Mg14YSn (Amm2) by HSE03 => density of states within about 0.4 eV of the Fermi energy 0.424 states/eV per atom
RuIrCu3Al5 (Cm) by r2SCAN+SOC => density of states within about 0.4 eV of the Fermi energy 0.310 states/eV per atom
Nb14ZnSn (P4/mmm), neutral V_Nb (site 1 of 5), 32-atom simulation cell by HSE06 => density of states within about 0.4 eV of the Fermi energy 0.825 states/eV per atom
In5Sn2Bi5 (C2/m) by r²SCAN (remark: doubtful: it relaxed to a cell whose proportions differ from the given one's by over 8%) => density of states within about 0.4 eV of the Fermi energy 0.471 states/eV per atom
CoCuIn (Cmcm), Zn_In, 1 out of 8 by HSE06 (remark: doubtful: the run may have ended in a false, metastable or unconverged electronic or spin state) => density of states within about 0.4 eV of the Fermi energy 0.299 states/eV per atom, degree of spin polarisation around EF -1.25 %, net spin magnetisation per cell 1.146 μ_B, largest atomic spin magnetic moment 2.199 μ_B
CaLa3Pt2 (Pmc21), neutral Ca_Pt (next to 2 Ca and 5 La), 24-atom simulation cell by PBEsol => density of states within about 0.4 eV of the Fermi energy 0.991 states/eV per atom
Ti2Co3Ni (R-3m), Sc_Ti, 1 out of 8 by r²SCAN (remark: doubtful: the cells may be in different spin or electronic states, so their differences needn't come from the stated change) => density of states within about 0.4 eV of the Fermi energy 0.918 states/eV per atom
MnCo2Al (Fm-3m) by r²SCAN => density of states within about 0.4 eV of the Fermi energy 0.696 states/eV per atom, degree of spin polarisation around EF 33.09 %, largest atomic spin magnetic moment 2.783 μ_B